formula	symmetry	case	theory	density of states within about 0.4 eV of the Fermi level [states/eV per atom]
trigonal Al₃Pt₂	P3̄m1	Zn_{Pt} center, doped with 8.33% zinc	r2SCAN+SOC	0.174
hexagonal CuPd₂Pt₆	P6̄m2	-	WC	1.324
Ta3Pt	Pm-3n	Pd substituting for Pt, 1 in 8	HSE06	0.805
orthorhombic WNbTi₈N₁₀	Cmmm	-	r²SCAN	0.439